First-principles data

| Formula | Case | Theory | Remark | ΔE_seg from a substitutional site in bulk RuAl (negative = attractive) [eV] |
|---|---|---|---|---|
| S in place of Ru at the Σ = 9 (221) symmetric tilt grain boundary (tilt axis [1-10]) in CsCl-type RuAl | one Ru atom replaced by solute per 0.80 nm² of GB, 0.9 Å from the boundary plane | r²SCAN | not checked against measurements; the solute relaxes over 1 Å off that site | -1.92 |